Simulation summary

Task: estimate the r²SCAN ΔSCF on r²SCAN+rVV10 geometries result for a Mg atom (in C5H5Mg; bonded to 5 C, and to 3 O of the surface) of the adsorbed product of the step O-H* + MgCp2 → O-Mg(C5H5)* + CpH on hydroxylated MgO(111), with 13.1 bridging OH per nm² (coverage 1.09 per nm²) (remark: not checked against measurements; the product may have lower forms).
Answer: core-level Mg 2p3/2 binding-energy shift (relative to Mg bonded to 10 C in gaseous MgCp2) -3.95 eV, initial-state part of the Mg 2p3/2 shift (relative to Mg bonded to 10 C in gaseous MgCp2) -3.32 eV and final-state (screening) part of the Mg 2p3/2 shift (relative to Mg bonded to 10 C in gaseous MgCp2) -0.63 eV